DFT results

[DFT (PBEsol)] nickel platinum germanide Ni6PtGe4 (P3m1), [11-20], [0001] shear strain component = +3%: density of states N(E) averaged over approximately E_F ± 0.4 eV = 0.580 states/eV per atom, elastic strain energy = 0.938 meV atom⁻¹, shear stress τ = 0.863 GPa